DFT results

1. Zr5GaSn3 (P63/mcm), Hf substituting for Zr (8-fold site), 1 in 20: r2SCAN ΔE_sub 0.32 eV